{"formula": "HfZr4O", "sg": "C2/c", "case": "(20-1) facet", "xc": "r2SCAN meta-GGA", "WF [eV]": 4.19}
{"formula": "TiNiGe", "sg": "Pnma", "case": "(210) surface", "xc": "r2SCAN meta-GGA", "remark": "on (210), next to Ni", "kinetic barrier to dissociation of surface-bound CH4 with the r2SCAN meta-GGA [eV]": 0.80, "r2SCAN E_act for surface dissociation of CH4 (gas-phase initial state) [eV]": 0.587, "r2SCAN transition-state energy for CH4 dissociation [eV]": 0.59}
{"formula": "CoMo3Sb4O4F36", "sg": "P1", "xc": "HSE06 hybrid DFT", "theoretical band-gap energy [eV]": 2.94}
{"formula": "BaHoAgS3", "sg": "C2/m", "case": "(100) facet", "xc": "r²SCAN+rVV10", "remark": "4f levels left out", "VBM depth below vacuum [eV]": 4.79}
{"formula": "AgCuGa2O4", "sg": "P-6m2", "case": "Sc interstitial (Sc_i)", "xc": "the study of a defect (r²SCAN, against HSE06's band edges)", "energy of formation of the defect with the Fermi energy at the gap centre, in the growth limit that favours it [eV]": 5.46, "interstitial formation energy at mid-gap (elemental reference) [eV]": -2.02}
{"formula": "Ag2CdGeTeSe3", "sg": "P1", "case": "face: (2 0 3)", "xc": "a search for surface states (r²SCAN+rVV10)", "theoretical total in-gap energy width of surface states [eV]": 0.33, "theoretical energy by which filled surface states extend into the bandgap [eV]": 0.33, "theoretical extension of empty surface states into the gap from the conduction band edge [eV]": 0.00}
{"formula": "Ce3In4Ge", "sg": "I4/mcm", "xc": "r²SCAN+rVV10", "crystallographic density Dx [g/cm³]": 7.35, "decomposition energy ΔEd (compound minus competing phases) [meV atom⁻¹]": 4, "cohesive energy Ec [eV per atom]": 4.10, "DOS at EF [per eV per atom]": 0.92}
{"formula": "Ca4MgN", "sg": "Cmcm", "xc": "optB86b-vdW", "net magnetic moment μ [Bohr magnetons per atom]": 0.00}
{"formula": "AgCd2GaTe4", "sg": "I-42m", "xc": "r²SCAN+rVV10", "net magnetic moment μ [Bohr magnetons per atom]": 0.00}
{"formula": "La2In3Bi3", "sg": "Pmmm", "case": "(112) facet", "xc": "r2SCAN meta-GGA", "remark": "on (112), O next to La, H to Bi and La", "kinetic barrier to dissociation of surface-bound H2O with the r2SCAN meta-GGA [eV]": 0.94, "r2SCAN E_act for surface dissociation of H2O (gas-phase initial state) [eV]": 0.15, "r2SCAN transition-state energy for H2O dissociation [eV]": 0.153}
{"formula": "zinc-blende GaAs", "sg": "F-43m", "xc": "r2SCAN meta-GGA", "ΔEf [eV per atom]": -0.45, "experiment": "formation enthalpy -17 kcal/mol (298 K)"}
{"formula": "Hf2ZrN2", "sg": "R-3m", "case": "(01-15) surface", "xc": "r2SCAN meta-GGA", "specific surface energy [J m⁻²]": 1.71}
{"formula": "BaMn2V2O8", "sg": "I41/acd", "xc": "r²SCAN+U", "ΔEf [eV per atom]": -2.59}
{"formula": "wolframite InTaO4", "sg": "P2/c", "xc": "r2SCAN meta-GGA", "optical dielectric constant calculated with r2SCAN": 4.49}
{"formula": "Ag8Al7HfTe16", "sg": "I-4", "xc": "DFT (PBEsol)", "remark": "the magnetic order is undecided", "site magnetic moment (max.) [μ_B]": 0.39, "μ_0M_s [T]": 0.01, "abs((N_↑ − N_↓)/(N_↑ + N_↓)) at EF [%]": 94, "ferromagnetic stabilization energy relative to the lowest competing magnetic order [meV per magnetic atom]": 0.0}
{"formula": "Hf4Co2In5", "sg": "Pbam", "xc": "r2SCAN meta-GGA", "crystallographic density Dx [g/cm³]": 10.79, "decomposition energy ΔEd (compound minus competing phases) [meV atom⁻¹]": 77, "cohesive energy Ec [eV per atom]": 4.53, "DOS at EF [per eV per atom]": 0.34}
{"formula": "La3AuN", "sg": "Pnma", "xc": "r2SCAN meta-GGA", "theoretical band-gap energy [eV]": 0.00}
{"formula": "Gd4Ni3C5", "sg": "C2/m", "case": "(001) facet", "xc": "r2SCAN meta-GGA", "remark": "on (001), next to Gd", "kinetic barrier to dissociation of surface-bound H2 with the r2SCAN meta-GGA [eV]": 0.16, "r2SCAN transition-state energy for H2 dissociation [eV]": -0.08}
{"formula": "Li4GeO4", "sg": "Cmcm", "xc": "HSE06 hybrid DFT", "theoretical minimum direct energy gap [eV]": 6.19, "theoretical band gap with SOC [eV]": 6.19}
{"formula": "α-Cu3V2O8", "sg": "P-1", "xc": "r²SCAN+U", "relative volume change on filling with lithium [%]": 10.3, "average Li intercalation voltage [V]": 2.97, "energy above competing phases after full Li insertion [meV atom⁻¹]": 34, "moles of Li atoms taken up per mole of host formula units": 2, "avg. E_bind per interstitial Li atom [eV]": 2.97}
{"formula": "MnNb2O6", "sg": "Pbcn", "case": "(010) facet", "xc": "r2SCAN meta-GGA", "specific surface energy [J m⁻²]": 0.97}
{"formula": "Y3Ni3Zn", "sg": "Cmcm", "xc": "r2SCAN meta-GGA", "ΔEf [eV per atom]": -0.41}
{"formula": "Ba3GeCl2", "sg": "C2/m", "xc": "r²SCANh", "net magnetic moment μ [Bohr magnetons per atom]": 0.00}
{"formula": "Sc5Sb3", "sg": "Pnma", "xc": "r²SCAN+rVV10, with faces that a learned potential relaxed and DFT didn't", "5 nm particle formation energy from slabs optimized with a machine learning potential rather than DFT [eV per atom]": -0.768}